Computed values

When the gas-phase reaction Cr(CO)5(NCMe) → Cr(CO)5 + MeCN (NCMe: acetonitrile) is calculated with PBE0-D3(BJ), the Cr-N bond distance to the departing ligand in the reactant complex is 2.026 Å, the total Wiberg-Mayer bond order to the leaving ligand is 0.36, the relaxed force constant of the bond that breaks is 138 N/m, the QTAIM charge of the leaving ligand in the reactant is -0.02 e and the De (frozen fragment geometries) is 137 kJ mol⁻¹.